SnGeS2 in Cm by TPSS -> mean atomic volume 22.7 Å³ per atom
Ga$_{2}$TeSe, isolated sheet, bilayer, 180° twist, Te on top of Ga by r²SCAN+rVV10 (remark: doubtful) -> electron affinity 4.48 eV